Task: estimate the DFT-r2SCAN result for the (101) surface of Fe3Co (space group I4/mmm) (ending in Fe over Fe, Fe, Fe and Co and, on the other side, ending in Fe over Co, Fe and Co).
Answer: average surface energy 2.82 J m⁻² and mean tensile surface stress averaged over in-plane directions 1.8 N/m

Q: What does DFT-HSE06 give for the (10-1) facet of C16H12CdCl2N4O2 (space group C2/c, No. 15) (H-terminated, with H (out of CH), half a layer of C, C (out of CH), H (out of CH), half a layer of C, C (out of CH), H and C beneath, from the bulk band edges)?
A: The CBM depth below vacuum is 1.83 eV.

Q: What does DFT-r2SCAN give for the (110) facet of SrSi6 (space group Cmcm, No. 63) (terminated by 2 Si, with 2 Si and Sr beneath)?
A: The work function φ is 3.74 eV.

Task: estimate the DFT-HSE06 result for the As vacancy (V(As)) in zinc-blende GaAs (remark: v_As can rearrange into a lower defect; shallow levels aren't counted).
Answer: highest thermodynamically stable charge state 3 e and most negative stable charge state -1 e

Q: What does r²SCAN+rVV10 give for the (0001) surface of Sb4S3 (space group R-3m) (ending in S over Sb)?
A: The work function φ is 5.05 eV.

Task: estimate the DFT-r2SCAN result for the (010) facet of BaSiN2 (space group Cmce, No. 64) (Ba-terminated, with 2 N beneath, from the bulk band edges) (remark: The ionisation energy lies outside the usual range, so it may be wrong).
Answer: CBM depth below vacuum -1.79 eV

Task: estimate the PBE0 result for the Sn-W pair (Sn(In)–W(In)) in InGaZnO4 (space group P2/m, No. 10) (chemically ordered alloy).
Answer: binding energy of the complex (positive = bound) for Sn(In)[1+] + W(In)[2+] → (Sn(In)-W(In))[3+] -0.69 eV and binding energy of the complex (positive = bound) for Sn(In)[1+] + W(In)[1+] → (Sn(In)-W(In))[2+] -0.37 eV

Q: What does DFT-HSE06 give for Pr on the Ca site (Pr(Ca)) in Ca3(BO3)2 (space group R-3c, No. 167) (remark: 4f levels left out)?
A: The transition level ε(1-/1+) measured from the VBM is 5.49 eV and the transition level ε(1-/1+) measured down from the CBM is 1.26 eV.